{"compound": "H-passivated Si0.75Ge0.25(001)-2×1, except at the reaction site", "system": "reaction SiH2Cl2(g) → SiH2Cl* + Cl* (dissociative adsorption) at the two atoms of one dimer (bare Si and bare Si), 2.41 nm² cell", "method": "r2SCAN+rVV10", "remark": "not checked against measurements; one random arrangement of the alloy", "adsorption energy before reaction (negative if bound) [eV]": -0.37, "product energy referenced to the separated reactants [eV]": -2.39}
{"compound": "clean (2×2)-reconstructed GaAs(111)B surface", "system": "reaction Ga(CH3)3(g) → Ga(CH3)2* + CH3* (dissociative adsorption) at two atoms of one trimer (bare As and bare As), 1.66 nm² cell", "method": "r2SCAN+rVV10", "remark": "not checked against measurements", "adsorption energy before reaction (negative if bound) [eV]": -0.55, "product energy referenced to the separated reactants, at the energetically preferred site found [eV]": -0.90}